{"formula": "HfZrNi4", "sg": "F-43m", "case": "neutral missing Zr atom, 24-atom cell", "xc": "PBEsol", "DOS near EF (about ±0.4 eV) [states/eV per atom]": 0.818}
{"formula": "SnGeSeTe", "sg": "R3m", "case": "(010) surface, 6.3 Å film", "xc": "HSE06", "CBM depth below vacuum [eV]": 4.04}